Computed values

We ran r2SCAN on orthorhombic CdDyCsSe$_{3}$ (Cmcm, orthorhombic) and found that its bulk modulus is 25 GPa.

We ran r2SCAN on rhombohedral AlTlO$_{2}$ (R-3m, rhombohedral) and found that its bulk modulus is 138 GPa.

We ran r2SCAN on LiBaAs (P63/mmc) and found that its bulk modulus is 38 GPa.

When cubic Mo$_{2}$Ga$_{3}$La$_{3}$O$_{12}$ (Ia-3d, cubic) is calculated with r2SCAN, the bulk modulus is 156 GPa.

We ran r2SCAN on orthorhombic Mo$_{3}$Nb$_{4}$Ta$_{5}$B$_{4}$C$_{8}$ (Amm2, orthorhombic) and found that its bulk modulus is 317 GPa.

We ran r2SCAN on trigonal ScLi$_{2}$O$_{2}$F (P-3m1, trigonal) and found that its bulk modulus is 99 GPa.

We ran r²SCAN+U+rVV10 on monoclinic Cu$_{2}$YO$_{4}$ (C2/c, monoclinic) and found that its bulk modulus is 178 GPa.

When monoclinic Ba$_{3}$O$_{14}$ (C2/m, monoclinic) is calculated with r²SCAN+rVV10, the bulk modulus is 26 GPa.